First-principles data

amorphous 1:2:1 indium-gallium-zinc oxide, O atom (neighbours Ga at 1.87 Å (which has 4 O), Zn at 2.08 Å (4 O), In at 2.18 Å (6 O), In at 2.40 Å (6 O); 2.6 Å from the defect) at an O vacancy (charge +2; the missing O was bonded to 1 In and 2 Ga; nearest metals In at 2.4 Å, Ga at 2.4 Å, Zn at 2.7 Å, Zn at 2.8 Å and Zn at 3.0 Å), 1 eV broadening, energy scale calibrated to ZnO's measured peak; r2SCAN with half a core hole (remark: such values missed their lab check; a learned potential made the glass); onset of the O K-edge absorption (where the cross-section reaches 0.25 Mb) 532.15 eV; centroid of the O K-edge absorption (over 528 to 548 eV) 538.45 eV; peak energy of the O K-edge absorption (1st of 3 peaks) 534.4 eV; peak energy of the O K-edge absorption (2nd of 3 peaks) 537.7 eV; peak energy of the O K-edge absorption (3rd of 3 peaks) 539.6 eV
amorphous Ga$_2$O$_3$ (a-Ga$_2$O$_3$), O atom (of a hydroxyl; neighbours Ga at 2.05 Å (which has 6 O), Ga at 2.12 Å (5 O), Ga at 2.19 Å (5 O); H at 0.979 Å; 0.98 Å from the defect) at interstitial H (charge +1; as a hydroxyl; nearest metals Ga at 2.5 Å, Ga at 2.5 Å, Ga at 2.6 Å, Ga at 2.8 Å and Ga at 2.8 Å), 1 eV broadening, energy scale calibrated to ZnO's measured peak; LAK with a full core hole on r2SCAN geometries (remark: such values missed their lab check; a learned potential made the glass); onset of the O K-edge absorption (where the cross-section reaches 0.25 Mb) 534.33 eV; centroid of the O K-edge absorption (over 528 to 548 eV) 539.48 eV; peak energy of the O K-edge absorption (the only peak) 536.7 eV
amorphous ternary oxide containing indium and zinc in a mole ratio of 1 to 3, O atom (neighbours Zn at 1.95 Å (which has 4 O), Zn at 1.97 Å (4 O), Zn at 2.01 Å (4 O), In at 2.28 Å (5 O)), defect-free, quenched sample 5, 1 eV broadening, energy scale calibrated to ZnO's measured peak; r2SCAN with half a core hole (remark: such values missed their lab check; a learned potential made the glass); onset of the O K-edge absorption (where the cross-section reaches 0.25 Mb) 531.62 eV; centroid of the O K-edge absorption (over 528 to 548 eV) 538.57 eV; peak energy of the O K-edge absorption (1st of 3 peaks) 534.1 eV; peak energy of the O K-edge absorption (2nd of 3 peaks) 536.2 eV; peak energy of the O K-edge absorption (3rd of 3 peaks) 539.2 eV
amorphous In-Zn oxide (In:Zn = 2:1), O atom (of a hydroxyl; neighbours Zn at 1.99 Å (which has 4 O), In at 2.15 Å (5 O), Zn at 2.32 Å (5 O); H at 0.987 Å; 0.99 Å from the defect) at interstitial H (charge +1; as a hydroxyl; nearest metals Zn at 2.3 Å, Zn at 2.4 Å, In at 2.7 Å, Zn at 2.9 Å and In at 2.9 Å), 1 eV broadening, energy scale calibrated to ZnO's measured peak; LAK with a full core hole on r2SCAN geometries (remark: such values missed their lab check; a learned potential made the glass); onset of the O K-edge absorption (where the cross-section reaches 0.25 Mb) 533.41 eV; centroid of the O K-edge absorption (over 528 to 548 eV) 539.37 eV; peak energy of the O K-edge absorption (1st of 2 peaks) 535.7 eV; peak energy of the O K-edge absorption (2nd of 2 peaks) 539.4 eV
amorphous ternary oxide containing indium and gallium in a mole ratio of 2 to 1, O atom (of a hydroxyl; neighbours Ga at 1.92 Å (which has 4 O), Ga at 2.17 Å (5 O), In at 2.37 Å (6 O); H at 0.994 Å; 0.99 Å from the defect) at interstitial H (charge +1; as a hydroxyl; nearest metals Ga at 2.2 Å, Ga at 2.5 Å, In at 2.7 Å, In at 2.8 Å and Ga at 2.8 Å), 1 eV broadening, energy scale calibrated to ZnO's measured peak; LAK with a full core hole on r2SCAN geometries (remark: such values missed their lab check; a learned potential made the glass); onset of the O K-edge absorption (where the cross-section reaches 0.25 Mb) 534.03 eV; centroid of the O K-edge absorption (over 528 to 548 eV) 539.53 eV; peak energy of the O K-edge absorption (1st of 2 peaks) 537.2 eV; peak energy of the O K-edge absorption (2nd of 2 peaks) 539.4 eV
amorphous 10:1:1 indium-gallium-zinc oxide, O atom (neighbours Ga at 1.88 Å (which has 5 O), Zn at 1.93 Å (4 O), In at 2.13 Å (5 O); 1.88 Å from the defect) at an O vacancy (charge +2; the missing O was bonded to 2 In and 1 Zn; nearest metals Zn at 2.2 Å, In at 2.3 Å, In at 2.9 Å, Ga at 3.0 Å and In at 3.6 Å), 1 eV broadening, energy scale calibrated to ZnO's measured peak; r2SCAN with half a core hole (remark: such values missed their lab check; a learned potential made the glass); onset of the O K-edge absorption (where the cross-section reaches 0.25 Mb) 531.61 eV; centroid of the O K-edge absorption (over 528 to 548 eV) 538.74 eV; peak energy of the O K-edge absorption (1st of 5 peaks) 534.7 eV; peak energy of the O K-edge absorption (2nd of 5 peaks) 536.7 eV; peak energy of the O K-edge absorption (3rd of 5 peaks) 539.0 eV; peak energy of the O K-edge absorption (4th of 5 peaks) 542.5 eV
amorphous ternary oxide containing indium and gallium in a mole ratio of 1 to 2, O atom (neighbours Ga at 1.86 Å (which has 4 O), In at 2.02 Å (4 O), In at 2.34 Å (5 O); 1.7 Å from the defect) at an O vacancy (charge +2; the missing O was bonded to 2 In and 1 Ga; nearest metals In at 1.6 Å, Ga at 2.6 Å, In at 2.6 Å, Ga at 3.1 Å and Ga at 3.6 Å), 1 eV broadening, energy scale calibrated to ZnO's measured peak; LAK with a full core hole on r2SCAN geometries (remark: such values missed their lab check; a learned potential made the glass; includes a lasting rearrangement of the glass); onset of the O K-edge absorption (where the cross-section reaches 0.25 Mb) 530.90 eV; centroid of the O K-edge absorption (over 528 to 548 eV) 538.31 eV; peak energy of the O K-edge absorption (1st of 2 peaks) 532.2 eV; peak energy of the O K-edge absorption (2nd of 2 peaks) 541.4 eV
amorphous ternary oxide containing indium and zinc in a mole ratio of 1 to 5, O atom (neighbours Zn at 1.98 Å (which has 4 O), Zn at 2.01 Å (4 O), Zn at 2.02 Å (4 O), Zn at 2.14 Å (4 O), Zn at 2.24 Å (4 O); 2.37 Å from the defect) at an O vacancy (charge +2; the missing O was bonded to 4 Zn; nearest metals Zn at 1.7 Å, Zn at 2.4 Å, Zn at 2.7 Å, Zn at 2.9 Å and In at 3.1 Å), 1 eV broadening, energy scale calibrated to ZnO's measured peak; LAK with a full core hole on r2SCAN geometries (remark: such values missed their lab check; a learned potential made the glass; includes a lasting rearrangement of the glass); onset of the O K-edge absorption (where the cross-section reaches 0.25 Mb) 532.11 eV; centroid of the O K-edge absorption (over 528 to 548 eV) 538.35 eV; peak energy of the O K-edge absorption (1st of 2 peaks) 534.0 eV; peak energy of the O K-edge absorption (2nd of 2 peaks) 545.2 eV
amorphous InGaZnO4 of low density (4.75 g/cm³), O atom (neighbours Zn at 1.84 Å (which has 3 O), Ga at 1.86 Å (4 O), Zn at 2.00 Å (4 O)), defect-free, quenched sample 8, 1 eV broadening, energy scale calibrated to ZnO's measured peak; r2SCAN with a full core hole (remark: such values missed their lab check; a learned potential made the glass); onset of the O K-edge absorption (where the cross-section reaches 0.25 Mb) 531.95 eV; centroid of the O K-edge absorption (over 528 to 548 eV) 538.50 eV; peak energy of the O K-edge absorption (1st of 4 peaks) 534.6 eV; peak energy of the O K-edge absorption (2nd of 4 peaks) 538.8 eV; peak energy of the O K-edge absorption (3rd of 4 peaks) 542.3 eV; peak energy of the O K-edge absorption (4th of 4 peaks) 547.0 eV
amorphous ternary oxide containing gallium and zinc in a mole ratio of 2 to 1, O atom (neighbours Ga at 1.85 Å (which has 5 O), Ga at 1.86 Å (5 O), Zn at 1.87 Å (4 O)), defect-free, quenched sample 2, 1 eV broadening, energy scale calibrated to ZnO's measured peak; r2SCAN with a full core hole (remark: such values missed their lab check; a learned potential made the glass); onset of the O K-edge absorption (where the cross-section reaches 0.25 Mb) 532.65 eV; centroid of the O K-edge absorption (over 528 to 548 eV) 539.12 eV; peak energy of the O K-edge absorption (1st of 3 peaks) 535.4 eV; peak energy of the O K-edge absorption (2nd of 3 peaks) 541.4 eV; peak energy of the O K-edge absorption (3rd of 3 peaks) 546.9 eV
amorphous ternary oxide containing gallium and zinc in a mole ratio of 5 to 1, O atom (of a hydroxyl; neighbours Ga at 1.85 Å (which has 4 O), Zn at 2.12 Å (4 O); H at 0.982 Å; 0.98 Å from the defect) at interstitial H (charge +1; as a hydroxyl; nearest metals Ga at 2.3 Å, Zn at 2.4 Å, Zn at 2.8 Å, Ga at 3.0 Å and Ga at 3.3 Å), 1 eV broadening, energy scale calibrated to ZnO's measured peak; LAK with a full core hole on r2SCAN geometries (remark: such values missed their lab check; a learned potential made the glass); onset of the O K-edge absorption (where the cross-section reaches 0.25 Mb) 533.83 eV; centroid of the O K-edge absorption (over 528 to 548 eV) 539.32 eV; peak energy of the O K-edge absorption (1st of 2 peaks) 537.4 eV; peak energy of the O K-edge absorption (2nd of 2 peaks) 540.1 eV
amorphous ternary oxide containing gallium and zinc in a mole ratio of 1 to 1, O atom (neighbours Ga at 1.84 Å (which has 4 O), Zn at 1.90 Å (4 O), Zn at 1.92 Å (5 O)), defect-free, quenched sample 4, 1 eV broadening, energy scale calibrated to ZnO's measured peak; LAK with a full core hole on r2SCAN geometries (remark: such values missed their lab check; a learned potential made the glass); onset of the O K-edge absorption (where the cross-section reaches 0.25 Mb) 532.36 eV; centroid of the O K-edge absorption (over 528 to 548 eV) 538.55 eV; peak energy of the O K-edge absorption (1st of 3 peaks) 534.3 eV; peak energy of the O K-edge absorption (2nd of 3 peaks) 536.1 eV; peak energy of the O K-edge absorption (3rd of 3 peaks) 540.6 eV
amorphous ternary oxide containing indium and zinc in a mole ratio of 1 to 2, O atom (neighbours Zn at 1.90 Å (which has 4 O), Zn at 1.91 Å (4 O), Zn at 1.92 Å (4 O); 2.16 Å from the defect) at an O vacancy (charge 0; the missing O was bonded to 2 In and 2 Zn; nearest metals Zn at 2.1 Å, Zn at 2.2 Å, In at 2.3 Å, In at 2.6 Å and Zn at 3.3 Å), 1 eV broadening, energy scale calibrated to ZnO's measured peak; r2SCAN with a full core hole (remark: such values missed their lab check; a learned potential made the glass); onset of the O K-edge absorption (where the cross-section reaches 0.25 Mb) 531.33 eV; centroid of the O K-edge absorption (over 528 to 548 eV) 538.67 eV; peak energy of the O K-edge absorption (1st of 3 peaks) 533.4 eV; peak energy of the O K-edge absorption (2nd of 3 peaks) 536.1 eV; peak energy of the O K-edge absorption (3rd of 3 peaks) 538.2 eV
amorphous 2:1:3 indium-gallium-zinc oxide, O atom (neighbours Zn at 2.00 Å (which has 4 O), In at 2.09 Å (5 O), In at 2.10 Å (5 O), Zn at 2.14 Å (5 O)), defect-free, quenched sample 7, 1 eV broadening, energy scale calibrated to ZnO's measured peak; r2SCAN with half a core hole (remark: such values missed their lab check; a learned potential made the glass); onset of the O K-edge absorption (where the cross-section reaches 0.25 Mb) 531.54 eV; centroid of the O K-edge absorption (over 528 to 548 eV) 538.60 eV; peak energy of the O K-edge absorption (1st of 3 peaks) 533.5 eV; peak energy of the O K-edge absorption (2nd of 3 peaks) 537.7 eV; peak energy of the O K-edge absorption (3rd of 3 peaks) 542.0 eV
amorphous ternary oxide containing indium and gallium in a mole ratio of 1 to 1, O atom (neighbours Ga at 1.88 Å (which has 4 O), In at 2.05 Å (4 O), In at 2.13 Å (5 O)), defect-free, quenched sample 7, 1 eV broadening, energy scale calibrated to ZnO's measured peak; r2SCAN with half a core hole (remark: such values missed their lab check; a learned potential made the glass); onset of the O K-edge absorption (where the cross-section reaches 0.25 Mb) 531.60 eV; centroid of the O K-edge absorption (over 528 to 548 eV) 538.58 eV; peak energy of the O K-edge absorption (1st of 2 peaks) 534.2 eV; peak energy of the O K-edge absorption (2nd of 2 peaks) 538.7 eV
amorphous In-Zn oxide (In:Zn = 5:1), O atom (neighbours Zn at 1.91 Å (which has 4 O), In at 2.11 Å (6 O), In at 2.15 Å (6 O)), defect-free, quenched sample 5, rearranged to a lower form, 1 eV broadening, energy scale calibrated to ZnO's measured peak; r2SCAN with half a core hole (remark: such values missed their lab check; a learned potential made the glass); onset of the O K-edge absorption (where the cross-section reaches 0.25 Mb) 531.53 eV; centroid of the O K-edge absorption (over 528 to 548 eV) 538.31 eV; peak energy of the O K-edge absorption (1st of 3 peaks) 533.5 eV; peak energy of the O K-edge absorption (2nd of 3 peaks) 537.5 eV; peak energy of the O K-edge absorption (3rd of 3 peaks) 544.7 eV
amorphous ternary oxide containing indium and gallium in a mole ratio of 1 to 5, O atom (neighbours Ga at 1.85 Å (which has 4 O), Ga at 1.86 Å (4 O), In at 2.16 Å (5 O)), defect-free, quenched sample 2, 1 eV broadening, energy scale calibrated to ZnO's measured peak; r2SCAN with a full core hole (remark: such values missed their lab check; a learned potential made the glass); onset of the O K-edge absorption (where the cross-section reaches 0.25 Mb) 532.61 eV; centroid of the O K-edge absorption (over 528 to 548 eV) 538.66 eV; peak energy of the O K-edge absorption (1st of 4 peaks) 534.4 eV; peak energy of the O K-edge absorption (2nd of 4 peaks) 537.9 eV; peak energy of the O K-edge absorption (3rd of 4 peaks) 540.9 eV; peak energy of the O K-edge absorption (4th of 4 peaks) 546.7 eV
amorphous In-Zn oxide (In:Zn = 1:1), O atom (neighbours Zn at 1.95 Å (which has 4 O), In at 2.07 Å (5 O), In at 2.13 Å (5 O); 3.56 Å from the defect) at an O vacancy (charge 0; the missing O was bonded to 1 In and 3 Zn; nearest metals In at 1.5 Å, Zn at 1.9 Å, Zn at 2.2 Å, Zn at 2.9 Å and Zn at 3.3 Å), 1 eV broadening, energy scale calibrated to ZnO's measured peak; r2SCAN with half a core hole (remark: such values missed their lab check; a learned potential made the glass); onset of the O K-edge absorption (where the cross-section reaches 0.25 Mb) 530.80 eV; centroid of the O K-edge absorption (over 528 to 548 eV) 538.52 eV; peak energy of the O K-edge absorption (1st of 3 peaks) 533.6 eV; peak energy of the O K-edge absorption (2nd of 3 peaks) 537.3 eV; peak energy of the O K-edge absorption (3rd of 3 peaks) 546.3 eV
amorphous 1:3:2 indium-gallium-zinc oxide, O atom (neighbours Ga at 1.84 Å (which has 4 O), Zn at 1.90 Å (4 O), Zn at 1.91 Å (4 O); 3.25 Å from the defect) at an O vacancy (charge 0; the missing O was bonded to 2 In and 1 Ga; nearest metals In at 1.3 Å, In at 1.8 Å, Ga at 2.9 Å, Zn at 3.3 Å and Zn at 3.5 Å), 1 eV broadening, energy scale calibrated to ZnO's measured peak; r2SCAN with a full core hole (remark: such values missed their lab check; a learned potential made the glass); onset of the O K-edge absorption (where the cross-section reaches 0.25 Mb) 532.67 eV; centroid of the O K-edge absorption (over 528 to 548 eV) 538.82 eV; peak energy of the O K-edge absorption (1st of 3 peaks) 535.1 eV; peak energy of the O K-edge absorption (2nd of 3 peaks) 537.9 eV; peak energy of the O K-edge absorption (3rd of 3 peaks) 543.6 eV
amorphous 1:4:1 indium-gallium-zinc oxide, O atom (neighbours Ga at 1.85 Å (which has 4 O), Ga at 2.01 Å (5 O), In at 2.04 Å (6 O)), defect-free, quenched sample 7, 1 eV broadening, energy scale calibrated to ZnO's measured peak; r2SCAN with half a core hole (remark: such values missed their lab check; a learned potential made the glass); onset of the O K-edge absorption (where the cross-section reaches 0.25 Mb) 532.26 eV; centroid of the O K-edge absorption (over 528 to 548 eV) 539.11 eV; peak energy of the O K-edge absorption (1st of 2 peaks) 534.2 eV; peak energy of the O K-edge absorption (2nd of 2 peaks) 538.4 eV
amorphous In-Ga-Zn oxide (In:Ga:Zn = 1:1:4), O atom (neighbours Ga at 1.86 Å (which has 4 O), Zn at 1.95 Å (4 O), Zn at 1.95 Å (4 O)), defect-free, quenched sample 5, 1 eV broadening, energy scale calibrated to ZnO's measured peak; LAK with a full core hole on r2SCAN geometries (remark: such values missed their lab check; a learned potential made the glass); onset of the O K-edge absorption (where the cross-section reaches 0.25 Mb) 531.98 eV; centroid of the O K-edge absorption (over 528 to 548 eV) 538.42 eV; peak energy of the O K-edge absorption (1st of 2 peaks) 534.5 eV; peak energy of the O K-edge absorption (2nd of 2 peaks) 536.5 eV
amorphous In-Ga-Zn oxide (In:Ga:Zn = 3:2:1), O atom (neighbours Ga at 1.86 Å (which has 4 O), Ga at 1.98 Å (5 O), In at 2.18 Å (6 O), In at 2.26 Å (5 O); 3.97 Å from the defect) at an O vacancy (charge 0; the missing O was bonded to 2 In and 1 Ga; nearest metals In at 1.7 Å, In at 1.9 Å, Ga at 2.6 Å, Ga at 3.1 Å and Ga at 3.4 Å), 1 eV broadening, energy scale calibrated to ZnO's measured peak; LAK with a full core hole on r2SCAN geometries (remark: such values missed their lab check; a learned potential made the glass); onset of the O K-edge absorption (where the cross-section reaches 0.25 Mb) 532.74 eV; centroid of the O K-edge absorption (over 528 to 548 eV) 538.83 eV; peak energy of the O K-edge absorption (1st of 3 peaks) 535.0 eV; peak energy of the O K-edge absorption (2nd of 3 peaks) 539.0 eV; peak energy of the O K-edge absorption (3rd of 3 peaks) 540.4 eV
amorphous In$_2$O$_3$ (a-In$_2$O$_3$), O atom (neighbours In at 2.05 Å (which has 6 O), In at 2.14 Å (6 O), In at 2.24 Å (7 O), In at 2.57 Å (6 O)), defect-free, quenched sample 6, 1 eV broadening, energy scale calibrated to ZnO's measured peak; LAK with a full core hole on r2SCAN geometries (remark: such values missed their lab check; a learned potential made the glass); onset of the O K-edge absorption (where the cross-section reaches 0.25 Mb) 531.51 eV; centroid of the O K-edge absorption (over 528 to 548 eV) 538.11 eV; peak energy of the O K-edge absorption (1st of 2 peaks) 533.4 eV; peak energy of the O K-edge absorption (2nd of 2 peaks) 537.8 eV
amorphous 2:1:1 indium-gallium-zinc oxide, O atom (neighbours In at 2.02 Å (which has 5 O), In at 2.06 Å (6 O), In at 2.12 Å (6 O)), defect-free, quenched sample 6, 1 eV broadening, energy scale calibrated to ZnO's measured peak; r2SCAN with half a core hole (remark: such values missed their lab check; a learned potential made the glass); onset of the O K-edge absorption (where the cross-section reaches 0.25 Mb) 530.97 eV; centroid of the O K-edge absorption (over 528 to 548 eV) 538.77 eV; peak energy of the O K-edge absorption (1st of 4 peaks) 532.7 eV; peak energy of the O K-edge absorption (2nd of 4 peaks) 534.6 eV; peak energy of the O K-edge absorption (3rd of 4 peaks) 540.0 eV; peak energy of the O K-edge absorption (4th of 4 peaks) 544.3 eV